Calculated properties

Crystal	Symmetry	System	Theory	Remark	Result
fluorinated rutile SnO2(110), with 9.3 F per nm²	-	top Sn atom (originally bonded to 5 O and 1 F) carrying 2 HCOO (the surface has 2 F fewer), 1.29 nm² cell	r2SCAN+rVV10	a state may be metastable; sensitive to the slab's thickness	Bader charge of the Sn atom 2.62 e; total Bader charge of the ligands -1.26 e; outward displacement of the Sn atom 0.13 Å; length of the Sn atom's shortest bond to the surface 2.06 Å; number of the Sn atom's remaining bonds to the surface 5
zincblende GeSi	-	point defect Sn_Ge	DFT (r2SCAN)	-	Bader charge of the Sn atom (defect charge 0) 0.17 e
zincblende boron arsenide	-	point defect Sn_B	DFT (r2SCAN)	-	Bader charge of the Sn atom (defect charge +1) 0.81 e
H-covered GaN(0001) with a 2×2 N-adatom reconstruction	-	neutral Sn atom on Ga's site, A = 1.05 nm² per surface cell	r2SCAN+rVV10	the polar slab has an unscreened field	Bader charge of the Sn atom (in the top atomic layer (a covered site)) 1.89 e; Bader charge of the Sn atom (in the top atomic layer (a site that bears an adatom)) 1.52 e; Bader charge of the Sn atom (in the fifth atomic layer) 2.00 e
Al7BN8	Cm	point defect Sn_Al, alloy with ordered site occupancy, 4b crystallographic site with 4 adjacent nitrogen atoms, 1.90 Å away on average	DFT (r2SCAN)	-	Bader charge of the Sn atom (defect charge +1) 2.03 e; Bader charge of the Sn atom (defect charge 0) 1.55 e; Bader charge of the Sn atom (defect charge -1) 1.03 e